Computed values

According to r2SCAN meta-GGA, a neutral Y vacancy in Y2TaNbSi2 (P-4m2) (24-atom cell) has a mean radial shift ⟨Δr⟩ of the defect's first neighbours (negative if inward) of -0.001 Å and a max. displacement of host atoms of 0.050 Å. According to r2SCAN meta-GGA, the point defect V$_\text{Te}^{×}$ (site 1 of 2) in Cd$_{5}$S$_{2}$Te$_{3}$ (Imm2) (30-atom supercell) has a mean radial shift ⟨Δr⟩ of the defect's first neighbours (negative if inward) of -0.400 Å and a max. displacement of host atoms of 0.825 Å.